Q: What does ωB97M(2)//PBE0-D3(BJ) give for the gas-phase reaction In(tBu)Cl2 → InHCl2 + Me2C=CH2 (remark: not checked against measurements)?
A: The enthalpy of reaction at 298 K is 91.5 kJ mol⁻¹.